Calculated properties

formula, case, method, remark, result
"slab model of the orthorhombic Pca21 ZrO2 (010) surface (free-standing, 6 cation layers)", "polar axis c, 2×1 cell, bare, 1 La for Zr and 1 interstitial H per 54 Å² cell, dopants in the outermost cation layer", PBEsol on r2SCAN+rVV10 geometries, not checked against measurements, ΔE_sol (host + hexagonal La2O3 + H2O → doped host + monoclinic ZrO2) -1.868 eV per La; dopant-induced shift in the vacuum-level step ΔE_vac (dopant side minus far side) -1.60 eV
"slab model of the orthorhombic Pca21 HfO2 (111) surface (free-standing, 6 cation layers)", "polar axis c, with 1 × (OH⁻ added on the positive face and H⁺ added on the negative face), doped with 1 La for Hf and 1 interstitial H per 45 Å² cell, dopants in the middle layers", PBEsol on r2SCAN+rVV10 geometries, not checked against measurements, ΔE_sol (host + hexagonal La2O3 + H2O → doped host + monoclinic HfO2) 0.469 eV per La
freestanding (101)-oriented tetragonal Hf0.5Zr0.5O2 (P42/nmc) thin film with a thickness of 6 cation layers, "indexed on a 3.6 × 3.6 × 5.2 Å cell, Hf and Zr in alternate planes, with 2 H2O taken up on each face, doped with 2 La for Hf and 1 O vacancy per 45 Å² cell, dopants in the second cation layer at the face with the higher vacuum level before doping", one-shot HSE06 on r2SCAN+rVV10 orbitals and geometries, not checked against measurements, "E_sol (from h-La2O3, releasing m-HfO2) -0.272 eV per La"